Calculated properties

When Ga2O3 in Pnma (face: (2 1 0)) is calculated with r²SCAN, the share of the equilibrium shape on {210} is 49 %.